DFT results

Q: What does HSE06 on r2SCAN geometries give for an ordered alloy with Si on 1 of 8 N sites in AlN (P63mc) (wurtzite structure, neutral Al8N7Si cell of symmetry P3m1, in tension along [0001], other stresses relaxed) (remark: not checked against measurements; earlier instabilities weren't tested)?
A: The ideal tensile strength (estimated at r2SCAN's peak strain) is 25.2 GPa.